With DD-PBE0, we obtain for H interstitial in amorphous Sn-Zn-O (Sn:Zn = 1:2) (site average) (remark: a learned potential made the glass; not checked against measurements; some of its traps are shallow in r2SCAN, and may ionise in a larger cell) a relative energy of OH beside two trapped electrons with respect to the hydride (q = -1) of -0.68 eV.